At the DFT (r2SCAN) level, RuIn$_2$ [Fddd, No. 70] shows an electronic density of states near the Fermi level (within about 0.2 eV) of 0.115 states/eV per atom, a modulus of rigidity (Hill average) of 54.10 GPa, a Hill Young's modulus E$_H$ of 142.5 GPa, a ν$_H$ of 0.317, an isotropic aggregate V$_P$ of 4.491 km s⁻¹ and a transverse acoustic velocity v$_T$ in polycrystalline form of 2.325 km s⁻¹.

At the DFT (PBE) level, ordered CrP$_{0.5}$As$_{0.5}$ [Pmn2$_1$, No. 31] (+1% [010] uniaxial strain) (remark: doubtful) shows an electronic density of states near the Fermi level (within about 0.2 eV) of 0.961 states/eV per atom.